1. Si: silicon with 2 Sb added and 1 Si removed, in charge state +1, structure 54ffbc: PBEsol ΔE vs. initial structure -0.01 eV